Calculated properties

According to DFT (PBE), a (010)-oriented surface of Ge2BiSbTe5 (#8) (d_slab = 9.1 Å) (remark: doubtful: it includes the strain energy of another functional's geometry) has a specific surface energy of 0.20 J/m^2.